DFT results

When tetragonal Al2AuZr (space group P4/mmm, tetragonal) is calculated with r²SCAN, the lattice parameter a is 4.177 angstrom and the lattice constant c is 3.984 angstrom.
When a (0 1 0) slab of monoclinic GaCd2AgSe4 (space group Cm, monoclinic) (t_film = 6.3 Å) is calculated with HSE06, the CBM depth below vacuum is 3.81 eV.